Calculated properties

Task: estimate the DD-PBE0 on HSE06 geometries result for the F-Al pair (F_O–Al_Ti) in rutile titania in P4₂/mnm (charge +1, spin 1/2, about C1 symmetry, nucleus: Al with 5 O at 1.85 to 1.94 Å and 1 F at 1.92 Å, part of the defect, 1.94 Å from the atom with the most spin) (remark: the isotropic part lacks core polarization).
Answer: isotropic ²⁷Al hyperfine coupling a -18.9 MHz and axial ²⁷Al hyperfine coupling b (A∥ = a + 2b) 1.04 MHz

Q: What does r²SCAN give for monoclinic (P21/c) Hf0.5Zr0.5O2 with Sn on 6.25% of the cation sites (clamped to the polar phase's (111) plane at +2% biaxial strain, in its own lowest orientation, one quasi-random Hf15Zr15Sn2O64 cell) (remark: not checked against measurements)?
A: The shortest edge of the pseudocubic cell is 4.970 Å, the middle edge of the pseudocubic cell is 5.141 Å and the longest edge of the pseudocubic cell is 5.323 Å.

Task: estimate the HSE06 ΔSCF on r²SCAN+rVV10 geometries result for an N atom (in C4H12HfN2; bonded to 2 C and Hf, and to Zr of the surface; one of 2 alike) of the adsorbed product of the step Hf(NMe2)3* → Hf(NMe2)2* + NMe2* (earlier: Hf(NMe2)4 dissociates at its bond to NMe2) on pristine monoclinic ZrO₂(-111) (θ = 0.75 nm⁻²) (remark: not checked against measurements; the product may have lower forms).
Answer: core-level N 1s binding-energy shift (relative to N bonded to 2 C and Hf in gaseous Hf(NMe2)4) 0.45 eV

Q: What does rev-vdW-DF2 give for the band of the antisymmetric Hf-O stretch of OH bonded to two Hf (mixed with the bend of OH bonded to two Hf; symmetric Hf-O stretch of OH bonded to two Hf; 2 modes per cell) at the reacting site after the step O-H* + O-HfCl3* → (O)2HfCl2* + HCl (earlier: HfCl4 binds at O-H and loses Cl as HCl) on amorphous HfO₂ surface model (OH coverage = 6.7 nm⁻²) (slab model with a cell area of 1.2 nm²) (remark: not checked against measurements; one small patch, and a learned potential made the glass; the product may have lower forms; less sure, as it couples to atoms that were held)?
A: The infrared intensity (per cell, field normal to the surface) is 13 km/mol.

Task: estimate the PBEsol result for Pca2₁ HfO₂ with 12.5% Sc on cation sites, compensated by vacancies on 3.12% of O sites ((111) film under 0% biaxial strain, one quasirandom Hf₂₈Sc₄O₆₂ supercell, lowest of the unconstrained polarization-reversal paths found, 32 f.u. reversed) (remark: not checked against measurements).
Answer: switching barrier 31.9 meV per formula unit

Task: estimate the r²SCAN with semicore states result for an O atom (bonded to 3 In at 2.05 to 2.11 Å) in amorphous InZnO_x (In/Zn = 2/1) (no defects, quench #4) (remark: such values missed their lab check; a learned potential made the glass).
Answer: quadrupole coupling C_Q of ¹⁷O 3.63 MHz

Q: What does r²SCAN with HSE06 band edges give for a Pt dopant on an Al site in ordered Sc₀.₁₂₅Al₀.₈₇₅N in Cm (ordered compound, not a random alloy, Wyckoff site 2a, 4 × N at d_avg = 1.91 Å) (remark: a charge may not be stable; the carriers may be the host's own)?
A: The highest stable charge is 3 e.

Q: What does LAK on r²SCAN geometries give for a Zn atom (bonded to 4 O; to 5 O without the defect; 3.93 Å from the defect) at an O vacancy with one H 4.1 Å away (charge -1; as H on metal; the missing O was bonded to 1 In and 3 Zn; the metals nearest to the vacant site are In at 1.4 Å, Zn at 1.8 Å, Zn at 2.1 Å, Zn at 2.7 Å and Zn at 3.3 Å) in amorphous InZnO_x (In/Zn = 1/3) (remark: such values missed their lab check; a learned potential made the glass; it may ionize in a larger cell; metals trap two of the electrons, and in HSE06 such forms are almost never as stable as charge +1; the sign means little, as η is near 1)?
A: The quadrupole coupling C_Q of ⁶⁷Zn is -17.3 MHz.

Task: estimate the rev-vdW-DF2//r²SCAN+rVV10 result for the removal of one surface atom as Si(g) on 4H-SiC(11-20) with 0.9 S per nm² adsorbed onto the initially bare surface (in-plane supercell area: 1.07 nm2) (remark: not checked against measurements; an upper bound).
Answer: removal energy (at the easiest site found, with any ligands taken from the surface) 7.41 eV

Task: estimate the r²SCAN result for a Ga atom (bonded to 4 O; to 5 O without the defect; 2.78 Å from the defect) at interstitial H (charge -1; as a hydroxyl; nearest metals Ga at 2.4 Å, Ga at 2.6 Å, Ga at 2.6 Å, Ga at 2.7 Å and Ga at 2.8 Å) in Ga₂O₃ in the amorphous phase (remark: such values missed their lab check; a learned potential made the glass; metals trap two of the electrons; includes a lasting rearrangement of the glass).
Answer: quadrupole coupling C_Q of ⁷¹Ga 7.9 MHz and field-gradient asymmetry η 0.46

Task: estimate the r²SCAN result for a Si vacancy with 2 N in place of 2 C beside it near the interface of SiO2 on the polar faces of 4H-SiC (3.2 Å deep in 4H-SiC, interface 1, Si-face (0001) 4H-SiC/SiO₂) (remark: one site in one model; not checked against measurements).
Answer: passivation reaction energy (negative if exothermic) exchanging atoms with N2 molecules and graphite (Fermi level at mid-gap of 4H-SiC) -6.18 eV

Task: estimate the r²SCAN with HSE06 band edges result for a Pb dopant on a Zr site in zircon (ZrSiO₄) (remark: spin-orbit coupling matters here, and is left out; may be too deep; a charge may not be stable; the host's gap may be too narrow).
Answer: transition level above valence band (0/-1) 3.52 eV, transition level below conduction band (0/-1) 2.93 eV, transition level above valence band (-1/-2) 3.63 eV and transition level below conduction band (-1/-2) 2.82 eV

Task: estimate the rev-vdW-DF2 result for the band of the Si-N stretch of NH2 bonded to Si (mixed with the motion of the slab's own bonds; the higher in wavenumber of 2 such; one mode per cell) at the reacting site after the step N-H* + HfCl4 → N-HfCl3* + HCl on amorphous Si₃N₄ with surface NH₂ (4.3 nm⁻²) and NH (4.3 nm⁻²) (slab model with a cell area of 1.2 nm²) (remark: not checked against measurements; one small patch, and a learned potential made the glass; the product may have lower forms).
Answer: infrared intensity (per cell, field normal to the surface) 24 km/mol

Task: estimate the RPBE on rescaled rev-vdW-DF2 geometries result for H absorbed interstitially just under the (100) surface of W (most stable subsurface site within 2.15 Å of the surface, 1.2 H per nm²) (remark: the same calculation in rev-vdW-DF2 missed its lab check on pure metals).
Answer: absorption energy (H taken from gaseous ½ H2, negative if exothermic) 0.88 eV and energy relative to H on the surface 1.68 eV

Task: estimate the r²SCAN+rVV10 result for the ligand transfer Cl* + Si(CH3)3(NMe2) → NMe2* + SiCl(CH3)3, which hands NMe2 to a top Cu atom (originally bonded to 3 Cl) on (110) CuCl (in-plane supercell area: 1.60 nm2) (remark: the whole slab distorted, so it may not be the real surface).
Answer: Bader charge of the reacting Cl atom at the transition state -0.71 e, Bader charge of the reacting Si atom at the transition state 2.85 e and Bader charge of the reacting N atom at the transition state -1.09 e

Task: estimate the PBEsol ΔSCF on r²SCAN+rVV10 geometries result for a Si atom (in Cl3Si; bonded to 3 Cl) of the adsorbed product of the step SiCl3* → SiCl2* + Cl* (earlier: Si2Cl6 dissociates at its bond to SiCl3; SiCl3 = trichlorosilyl) on clean (0001) face of Al₂O₃ in the alpha phase (θ = 0.73 nm⁻²) (remark: its lab check passed, but had no case like this; the product may have lower forms).
Answer: core-level Si 2p3/2 binding energy (from the vacuum level of the adsorbate-free surface, calibrated to one measured line) 107.15 eV

Q: What does ωB97M(2) with measured sublimation enthalpies give for the reaction Ru(Me-amd)2(CO)2(g) + 4 H2O(g) → Ru(s) + 4 HCN(g) + 6 CO(g) + 11 H2(g) (Me-amd: N,N'-dimethylacetamidinate) (remark: the same calculation in ωB97M-V missed its lab check)?
A: The reaction enthalpy at 298 K is 11.90 eV.

Task: estimate the r²SCAN with HSE06 band edges result for a Ta dopant on a Sc site in bixbyite scandium(III) oxide (24d Wyckoff site, 6 O neighbors at an average of 2.12 Å, most favourable growth conditions, Δμ_Ta = 0 eV and Δμ_Sc = -2.91 eV relative to the elemental phases) (remark: not converged with the cell's size; the defect may not keep this charge in a larger cell; not checked against measurements).
Answer: formation energy with Fermi level at valence band top (charge -4) 23.59 eV

Q: What does r²SCAN ΔSCF on r²SCAN+rVV10 geometries give for a surface O atom (bonded to Si, and to Co of the adsorbate; 0.3 Å below the adsorbate-free surface's top heavy atom) beside the adsorbed product of the step O-Co(C5H5)* + H2O2 → O-Co(OOH)* + CpH (earlier: CoCp2 binds at O-H and loses Cp as CpH) on (101) surface of α-cristobalite SiO₂ with a single-silanol density of 4.9 nm⁻² (θ = 0.61 nm⁻²) (remark: its lab check passed, but had no case like this; the product may have lower forms)?
A: The core-level O 1s binding energy (from the vacuum level of the adsorbate-free surface, calibrated to one measured line) is 536.18 eV, the core-level O 1s binding-energy shift (relative to the substrate's own line) is -1.79 eV, the initial-state part of the O 1s shift (relative to the substrate's own line) is -1.17 eV and the final-state (screening) part of the O 1s shift (relative to the substrate's own line) is -0.62 eV.

Q: What does r²SCAN-D4//ωB97X-D3(BJ) give for the gas-phase dissociative ionization e⁻ + Ti(NMe2) → Ti + NMe2⁺ (rearranged) + 2 e⁻ (remark: not checked against measurements; a ground state's spin is unsure)?
A: The thermochemical threshold energy at 0 K is 9.46 eV.

Task: estimate the harmonic transition-state theory on r²SCAN+rVV10//rev-vdW-DF2 result for bond cleavage in H₂O* yielding OH* and H* on the (111) facet of Rh after preadsorption of 1.9 C5H4Et per nm² (periodic surface cell of 1.57 square nanometres) (remark: the same calculation in rev-vdW-DF2 missed its lab check on clean surfaces' barriers; the slab's lower magnetic state isn't used).
Answer: log10 of the forward rate constant in s⁻¹ (200 °C) 5.5, log10 of the forward rate constant in s⁻¹ (300 °C) 6.5, log10 of the forward rate constant in s⁻¹ (400 °C) 7.2, log10 of the backward rate constant in s⁻¹ (300 °C, per site at unit coverages) 5.3 and log10 of the reaction probability per collision from the gas (300 °C, if the layer doesn't block it) -3.6

Q: What does r²SCAN+rVV10//rev-vdW-DF2 give for AlHCl on the Al-terminated (10-11) surface of Ni₂Al₃ (remark: the same calculation in rev-vdW-DF2 missed its lab check)?
A: The formation energy (against Al(s) and HCl(g)) is -2.13 eV.

Q: What does DD-r²SCAN give for the Si-S pair (Si_B–S_N) in zincblende boron nitride (most stable configuration of each charge state) (remark: the pair may not be bound; not checked against measurements)?
A: The relaxation volume (charge +2, Fermi level at the valence band top) is 16.6 Å³, the relaxation volume (charge +2, Fermi level at the conduction band bottom) is 17.9 Å³, the slope of the formation energy with tensile biaxial strain in the (001) plane (charge +2, Fermi level at the valence band top) is -669 meV/%, the slope of the formation energy with tensile strain under uniaxial stress along [110] (charge +2, Fermi level at the valence band top, minimum over orientations) is -353 meV/% and the slope of the formation energy with tensile strain under uniaxial stress along [110] (charge +2, Fermi level at the valence band top, maximum over orientations) is -322 meV/%.

Q: What does PW6B95-D3(BJ)//ωB97X-D3(BJ) give for an intermediate in the gas-phase ligand metathesis IrCl₃ + SiH₂Cl₂ → IrHCl₂ + SiHCl₃ (triplet, whose only reacting bonds are the old Ir-Cl and the new Ir-H) (remark: not checked against measurements; a run didn't converge; strong spin-orbit coupling is left out)?
A: The enthalpy at 298 K relative to the separated reactants is -103.7 kJ/mol.

Task: estimate the r²SCAN result for a Zn atom (bonded to 4 O; 3.48 Å from the defect) at an O vacancy (charge +2; the missing O was bonded to 1 Ga and 2 Zn; nearest metals Zn at 1.8 Å, Zn at 1.8 Å, Ga at 2.9 Å, Zn at 3.1 Å and Zn at 3.5 Å) in amorphous GaZnO_x (Ga/Zn = 1/5) (remark: not checked against measurements; a learned potential made the glass; without the cell's charged background, about 0.2 eV higher per unit of positive charge; with the core hole its sign may differ).
Answer: initial-state Zn 1s binding-energy shift (relative to its element's mean in the defect-free film) -0.20 eV and initial-state Zn 1s binding-energy shift (relative to the same atom without the defect) -0.11 eV

Task: estimate the HISS result for an As dopant on an O site in wurtzite zinc(II) oxide in P6₃mc (total spin moment of 0 μB in the +3 charge state and 1 μB in the +2 charge state) (remark: it has rearranged away from the named sites; the same atoms are lower as another defect; a lower electronic state was found; one charge is never the lowest (negative U); one vibration describes it poorly; such values missed their lab check).
Answer: Huang Rhys factor (charge +3, from the geometry of charge +2) 63, effective phonon energy (charge +3, along the +3/+2 configuration coordinate) 31 meV and effective phonon energy (charge +2, along the +3/+2 configuration coordinate) 23 meV

Task: estimate the r²SCAN+rVV10 with HSE06 band edges result for the W interstitial in orthorhombic antimony(III) selenide (remark: a lower state may be missing; spin-orbit coupling matters here, and is left out; less sure for a partly filled d or f shell).
Answer: transition level above valence band (0/-1) 1.02 eV and transition level below conduction band (0/-1) 0.39 eV

Q: What does DD-PBE0 on HSE06 geometries give for a Mo dopant on a Ga site in wurtzite gallium(III) nitride in P6₃mc (charge +1, spin 1, about C3v symmetry, nucleus: Ga with 4 N at 1.93 to 1.98 Å, 3.24 Å from the atom with the most spin, mean of 6 alike) (remark: the isotropic part lacks core polarization)?
A: The isotropic ⁶⁹Ga hyperfine coupling a is 43.0 MHz and the axial ⁶⁹Ga hyperfine coupling b (A∥ = a + 2b) is 2.51 MHz.

Q: What does r²SCAN give for a Zn atom (bonded to 4 O; 2.80 Å from the defect) at interstitial H (charge -1; as H on metal; nearest metals In at 1.8 Å, In at 2.2 Å, Ga at 2.7 Å, Zn at 2.8 Å and Ga at 2.9 Å) in non-crystalline In–Ga–Zn oxide with [In]:[Ga]:[Zn] = 2:1:2 (remark: such values missed their lab check; a learned potential made the glass; usually not the lowest form at this charge)?
A: The quadrupole coupling C_Q of ⁶⁷Zn is -17.6 MHz and the field-gradient asymmetry η is 0.79.

Task: estimate the r²SCAN on r²SCAN+rVV10 geometries result for the adsorbed product of the step Zr(NMe2)4 → Zr(NMe2)3* + NMe2* on bare Ge(100) slab with p(2×2) dimer buckling (θ = 0.78 nm⁻²) (remark: the product may have lower forms).
Answer: shift of the vacuum level by the adsorbate (relative to the adsorbate-free surface) -1.28 eV

Q: What does LC-ωPBE-D3(BJ)/SMD//B3LYP-D4 give for the B-O bond-breaking reaction of water with the borosilicate glass model B(OH)₂-OSi(OH)₃ in aqueous solution (alt. to lowest path found, associative mechanism, pure H₂O, 2 additional explicit H₂O) (remark: this method missed its lab check)?
A: The Gibbs energy barrier at 25 °C (largest rise from the reactants or any minimum reached first) is 71.4 kJ/mol.

Q: What does RPBE give for Nb-segregated Cu(111)/Ru(0001) coincidence interface (0.72 nm² of interface per solute atom, supercell with 13:12 surface cells, rotation angle 16.1°, in-plane strains in Ru of -2.7% and -2.7%) (remark: not checked against measurements; an idealized interface, with no sites tried inside the Ru)?
A: The segregation energy from a substitutional site in bulk Cu (negative if bound) (most stable site) is -1.27 eV.